Simulation summary

At the r2SCAN meta-GGA level, Zn on In's site in zinc-blende InAs [F-43m] (charge -1) shows a Zn displacement from the ideal lattice site of 0.00 Å.

At the r2SCAN meta-GGA level, a substitutional Zn atom in C [Fd3̄m] (charge state +1, 3 unpaired electrons) shows a Zn displacement from the ideal lattice site of 0.00 Å.